Computed values

compound	space group	method	result
monoclinic SnFeBi$_{2}$O$_{6}$	P2$_{1}$/c	r2SCAN+U	first-neighbor distance r(Fe–O) 2.07 Å; first-neighbor distance r(Sn–O) 2.07 Å; first-neighbor distance r(Bi–O) 2.23 Å
rhombohedral AlPdNiLa	R3m	r2SCAN	first-neighbor distance r(Ni–Al) 2.51 Å; first-neighbor distance r(Pd–Al) 2.55 Å; first-neighbor distance r(La–Ni) 3.00 Å
Cs4AuH3	Pmmm	r2SCAN+rVV10	first-neighbor distance r(Cs–H) 3.06 Å; first-neighbor distance r(Cs–Au) 3.34 Å
trigonal NbFe$_{2}$Ba$_{3}$O$_{9}$	P$\bar{3}$m1	r2SCAN+U	first-neighbor distance r(Fe–O) 1.99 Å; first-neighbor distance r(Nb–O) 2.00 Å; first-neighbor distance r(Ba–O) 2.82 Å
orthorhombic La$_{2}$BaGeN$_{4}$	Cmcm	r2SCAN	first-neighbor distance r(Ge–N) 1.83 Å; first-neighbor distance r(La–N) 2.47 Å; first-neighbor distance r(Ba–N) 3.00 Å
trigonal UMgTlBr$_{6}$	P$\bar{3}$1c	r2SCAN+U	first-neighbor distance r(Mg–Br) 2.70 Å; first-neighbor distance r(U–Br) 2.93 Å; first-neighbor distance r(Tl–Br) 3.33 Å
rhombohedral NpMnBr$_{6}$	R$\bar{3}$	r2SCAN+U+rVV10	first-neighbor distance r(Mn–Br) 2.68 Å; first-neighbor distance r(Np–Br) 2.77 Å
orthorhombic FeTaSi	Cmcm	r2SCAN	first-neighbor distance r(Fe–Si) 2.33 Å; first-neighbor distance r(Ta–Si) 2.60 Å
monoclinic InNaCsI$_{3}$	P2$_{1}$/m	r2SCAN+rVV10	first-neighbor distance r(In–I) 3.16 Å; first-neighbor distance r(Na–I) 3.16 Å; first-neighbor distance r(Cs–I) 3.78 Å
orthorhombic Sn$_{4}$Cu$_{4}$Y$_{3}$	Immm	r2SCAN	Cu–Cu nearest-neighbor distance 2.58 Å; first-neighbor distance r(Cu–Sn) 2.61 Å; first-neighbor distance r(Y–Sn) 3.04 Å
C2H8CaO6P2	C2/c	r2SCAN+rVV10	first-neighbor distance r(H–O) 1.00 Å; first-neighbor distance r(H–C) 1.09 Å; first-neighbor distance r(P–O) 1.51 Å; first-neighbor distance r(Ca–O) 2.36 Å
LaBiIn2Te4	P2/m	r2SCAN+rVV10	first-neighbor distance r(Bi–Te) 3.19 Å; first-neighbor distance r(La–Te) 3.21 Å; first-neighbor distance r(In–Te) 3.32 Å
trigonal CdCsAsCl$_{6}$	P312	r2SCAN+rVV10	first-neighbor distance r(As–Cl) 2.51 Å; first-neighbor distance r(Cd–Cl) 2.62 Å; first-neighbor distance r(Cs–Cl) 3.42 Å
monoclinic Ru$_{2}$MoV$_{8}$	C2/m	r2SCAN	first-neighbor distance r(V–Ru) 2.54 Å; V–V nearest-neighbor distance 2.56 Å; first-neighbor distance r(V–Mo) 2.58 Å
tetragonal Ir$_{5}$TaSc$_{2}$B$_{2}$	P4/mbm	r2SCAN	first-neighbor distance r(Ir–B) 2.25 Å; first-neighbor distance r(Ta–Ir) 2.68 Å; first-neighbor distance r(Sc–B) 2.70 Å
NaLi3Nb4O12	Im-3	r2SCAN	first-neighbor distance r(Nb–O) 1.98 Å; first-neighbor distance r(Li–O) 2.08 Å; first-neighbor distance r(Na–O) 2.68 Å
ZnWO3F2	Cmcm	r2SCAN	first-neighbor distance r(W–O) 1.75 Å; first-neighbor distance r(Zn–O) 1.90 Å; first-neighbor distance r(W–F) 2.11 Å
Rb2AsOF5	I4mm	r2SCAN	first-neighbor distance r(As–O) 1.66 Å; first-neighbor distance r(As–F) 1.80 Å; first-neighbor distance r(Rb–O) 2.99 Å
BaS2	C2/c	r2SCAN+rVV10	S–S nearest-neighbor distance 2.11 Å; first-neighbor distance r(Ba–S) 3.15 Å
triclinic C$_{5}$H$_{9}$NO$_{5}$Rh	P$\bar{1}$	r2SCAN+rVV10	first-neighbor distance r(H–C) 1.09 Å; first-neighbor distance r(C–O) 1.25 Å; first-neighbor distance r(N–C) 1.33 Å; first-neighbor distance r(Rh–O) 2.03 Å
hexagonal TiCe$_{3}$Sb$_{5}$	P6$_{3}$/mcm	r2SCAN+rVV10	first-neighbor distance r(Ti–Sb) 2.84 Å; Sb–Sb nearest-neighbor distance 3.11 Å; first-neighbor distance r(Ce–Sb) 3.18 Å
rhombohedral ordered Zr$_{0.75}$Ti$_{0.25}$Zn$_{2}$	R3m	r2SCAN	Zn–Zn nearest-neighbor distance 2.57 Å; first-neighbor distance r(Zr–Zn) 2.97 Å; first-neighbor distance r(Ti–Zn) 3.01 Å
orthorhombic RhCo$_{5}$	Cmmm	r2SCAN	Co–Co nearest-neighbor distance 2.47 Å; first-neighbor distance r(Co–Rh) 2.53 Å
tetragonal MgGd$_{2}$O$_{2}$Se$_{2}$	P4$_{2}$/nmc	r2SCAN	first-neighbor distance r(Gd–O) 2.26 Å; first-neighbor distance r(Mg–Se) 2.58 Å
monoclinic CdCu$_{2}$I$_{2}$Br$_{2}$	P2	r2SCAN+rVV10	first-neighbor distance r(Cu–Br) 2.47 Å; first-neighbor distance r(Cu–I) 2.57 Å; first-neighbor distance r(Cd–Br) 2.64 Å
tetragonal ordered Ta$_{5}$Se$_{0.5}$S$_{1.5}$	P4mm	r2SCAN+rVV10	first-neighbor distance r(Ta–S) 2.53 Å; first-neighbor distance r(Ta–Se) 2.64 Å; Ta–Ta nearest-neighbor distance 2.84 Å
Cs2PbV3F12	C2/m	r2SCAN+U	first-neighbor distance r(V–F) 1.92 Å; first-neighbor distance r(Pb–F) 2.41 Å; first-neighbor distance r(Cs–F) 3.04 Å
monoclinic U$_{2}$PaNa$_{3}$N$_{6}$	C2/m	r2SCAN	first-neighbor distance r(U–N) 2.28 Å; first-neighbor distance r(Pa–N) 2.30 Å; first-neighbor distance r(Na–N) 2.67 Å
monoclinic SnCa$_{2}$GeTe$_{4}$	P2/m	r2SCAN+rVV10	first-neighbor distance r(Ge–Te) 3.07 Å; first-neighbor distance r(Ca–Te) 3.13 Å; first-neighbor distance r(Sn–Te) 3.15 Å
Rb2PbZn2S4	C2/m	r2SCAN+rVV10	first-neighbor distance r(Zn–S) 2.27 Å; first-neighbor distance r(Pb–S) 2.92 Å; first-neighbor distance r(Rb–S) 3.34 Å
orthorhombic ScLiK$_{2}$P$_{2}$	Ibam	r2SCAN+rVV10	first-neighbor distance r(Sc–P) 2.57 Å; first-neighbor distance r(Li–P) 2.69 Å; first-neighbor distance r(K–P) 3.32 Å
rhombohedral PtRh$_{2}$Y	R$\bar{3}$m	r2SCAN	Rh–Rh nearest-neighbor distance 2.60 Å; first-neighbor distance r(Rh–Pt) 2.65 Å; first-neighbor distance r(Y–Rh) 3.00 Å; first-neighbor distance r(Y–Pt) 3.03 Å